* orthorhombic In₃PAsSb [Imm2, #44], (100)-oriented surface, 11.1 Å thick film: GGA-PBE electron affinity (EA) 4.2 eV